DFT results

[rev-vdW-DF2] reaction Rh(EtCp)(cod)* → Rh(cod)* + (EtCp)* on Rh(111) precovered with 5.7 CO per nm², 1.57 nm² cell, cod: 1,5-cyclooctadiene (remark: the saddle is mainly another motion than the bond's breaking): rhodium-carbon distance in the activated complex (bond being broken) = 2.28 angstrom, absolute value of the transition-state imaginary frequency, frozen slab = 36 cm⁻¹, net Bader charge on the adsorbate in the activated complex = 0.60 e, zero-point energy contribution to the forward activation barrier = 0.01 eV